First-principles data

## reaction Ta(N(CH3)2)3(NH3)* → Ta(HN(CH3)2)(N(CH3)2)2(NH2)* on N-terminated ε-TaN(10-11)
r²SCAN+rVV10//rev-vdW-DF2 results
remark: the same calculation in rev-vdW-DF2 missed its lab check
activation barrier from the adsorbed reactant: 0.85 eV

## bare silicon (001) wafer surface, 2×1 reconstructed, reaction PH3(g) → PH2* + H* (dissociative adsorption; PH2 goes to the Si atom and H to the Sb atom) at the two atoms of one dimer (bare Si and bare Sb), surface supercell of 2.36 nm²
r²SCAN+rVV10 results
remark: this method missed its lab check on barriers
transition-state energy (relative to the separated reactants): 0.22 eV
reverse barrier: 0.83 eV

## gaseous SbH2Me, name: dihydrido(methyl)antimony
binary-encounter-Bethe (BEB) theory on Hartree-Fock orbitals with an ωB97M-V threshold results
remark: not checked against measurements
peak total electron-impact ionization cross section: 8.57 Å²
electron energy at the peak of the ionization cross section: 60 eV

## amorphous In-Ga-Zn oxide (In:Ga:Zn = 1:3:6), 18 non-hydroxyl O atoms (those within 4 Å of the defect) at an O vacancy holding two H (charge +2; as one H on metal and a hydroxyl; the missing O was bonded to 1 Ga and 3 Zn; nearest metals Ga at 1.7 Å, Zn at 2.0 Å, Zn at 2.1 Å, Zn at 2.4 Å and Ga at 3.3 Å)
r2SCAN results
remark: not checked against measurements; a learned potential made the glass; includes a lasting rearrangement of the glass; without the cell's charged background, about 0.2 eV higher per unit of positive charge
mean initial-state O 1s binding-energy shift (relative to the same atoms without the defect): 0.20 eV

## C11b Zr2Pd, relaxed using the r2SCAN functional
HSE06 results
product ρλ of resistivity and mean free path (constant mean free path, along a): 12.0 ×10⁻¹⁶ Ω m²
product ρλ of resistivity and mean free path (constant mean free path, along c): 14.4 ×10⁻¹⁶ Ω m²
product ρλ of resistivity and mean free path (constant mean free path, from the conductivity's mean over directions): 12.7 ×10⁻¹⁶ Ω m²

## polar orthorhombic (Pca21) HfO2 with Co on 3.12% of the cation sites and compensating vacancies on 1.56% of the O sites, zero pressure, one Hf31CoO63 SQS
PBEsol results
remark: not checked against measurements
mean optical permittivity: 5.15

## amorphous In-Ga-Zn oxide (In:Ga:Zn = 2:1:1), In atom (bonded to 5 O at 2.03 to 2.22 Å), defect-free, quenched sample 1
LAK on r²SCAN geometries results
remark: such values missed their lab check, which had only other elements; a learned potential made the glass
quadrupole coupling C_Q of ¹¹⁵In: -200 MHz

## isolated neutral Li–Xe diatomic system, lowest state found, a positive value means Xe is the positive end of the dipole
scalar-relativistic r²SCAN results
dipole moment (2.4 Å apart): 4.22 D
dipole moment (2.6 Å apart): 3.82 D
dipole moment (2.8 Å apart): 3.29 D
dipole moment (3 Å apart): 2.72 D
dipole moment (3.25 Å apart): 2.00 D
dipole moment (3.5 Å apart): 1.36 D

## pre-reactive complex for the protonolysis reaction In(CH3)3 + HCOOH → In(HCOO)(CH3)2 + CH4 in the gas phase, multiplicity = 1
ωB97X-D3(BJ) results
In-C distance (bond that the reaction breaks): 2.20 Å
In-C Mayer bond order (bond that the reaction breaks): 0.91
H-O distance (bond that the reaction breaks): 0.99 Å
H-O Mayer bond order (bond that the reaction breaks): 0.90
In-O distance (bond that the reaction forms): 2.43 Å
In-O Mayer bond order (bond that the reaction forms): 0.19

## rutile-phase TiO2 with 2 substitutional Hf on the Ti sublattice per 8-formula-unit supercell, disorder modeled by one unstressed quasirandom cell, P1 space group, ideal rutile frame with b ≥ a
LDA results
remark: the same calculation in PBEsol on the r2SCAN+rVV10 structure missed its lab check
optical permittivity along a: 6.56
optical permittivity along b: 6.56
optical permittivity along c: 7.67

## substitutional Cl at the O site in a-InGaZnO with In:Ga:Zn = 2:3:1, on a threefold-coordinated O site with Ga (1.84, 1.85 Å) and In (2.16 Å) neighbors in the pristine host
r2SCAN results
remark: a learned potential made the glass; not checked against measurements; one site in one model
reaction energy of filling the O vacancy (negative if favourable) (from ½Cl2, charge 0 when empty and +1 when filled, Fermi level at the conduction band minimum): -2.26 eV
reaction energy of filling the O vacancy (negative if favourable) (from ½Cl2, charge +2 when empty and +1 when filled, Fermi level at the conduction band minimum): -2.35 eV

## low-cristobalite SiO2 (101) facet terminated by single silanols at 4.9/nm², surface O atom (bonded to H and Si, and to Hf of the adsorbate; donating an H bond to O; level with the adsorbate-free surface's top heavy atom) beside the adsorbed product of the step O-H* + HfCl4 → O-HfCl3* + HCl, surface coverage 0.61 nm⁻²
r²SCAN on r²SCAN+rVV10 geometries results
remark: the product may have lower forms
Bader charge of O (ground state): -1.49 e
Bader charge of O (with the core hole, counting its charge): -0.93 e

## amorphous In-Ga-Zn-O (In:Ga:Zn = 4:1:1), In atom (bonded to 6 O; 3.10 Å from the defect) at interstitial H (charge +1; as a hydroxyl; nearest metals In at 2.5 Å, In at 2.6 Å, In at 2.8 Å, Ga at 3.1 Å and In at 3.1 Å)
LAK on r²SCAN geometries results
remark: such values missed their lab check, which had only other elements; a learned potential made the glass
quadrupole coupling C_Q of ¹¹⁵In: -139 MHz

## interlayer of fluorine (8 atoms/nm²) sandwiched between Si-terminated (111) surfaces of fluorite-structure NiSi2, bottom layer first, close-packed rows kept parallel, leads in twinned orientation
r2SCAN results
remark: an idealized interface; a lower structure may exist
mean Bader charge of the interlayer's F atoms: -0.89 e
shortest F-Si distance: 1.59 Å
shortest F-Ni distance: 2.95 Å

## TaC in Fm-3m, Ru on Ta's site, rich limits set by the pure elements or spontaneous vacancies, ignoring other compounds
RPBE on r²SCAN geometries results
remark: not checked against measurements
solution energy (Ta-rich, Ru from bulk Ru): 2.23 eV
solution energy (C-rich, Ru from bulk Ru): 1.81 eV

## step in which adsorbed CH2CHCH2O and adsorbed O react to give adsorbed CHCHCH2O and adsorbed OH on Co(0001)
harmonic transition-state theory on RPBE//rev-vdW-DF2 results
log10 of the forward rate constant in s⁻¹ (200 °C, per site at unit coverages): 1.3
log10 of the forward rate constant in s⁻¹ (300 °C, per site at unit coverages): 3.4
log10 of the forward rate constant in s⁻¹ (400 °C, per site at unit coverages): 4.9
log10 of the backward rate constant in s⁻¹ (300 °C, per site at unit coverages): 6.3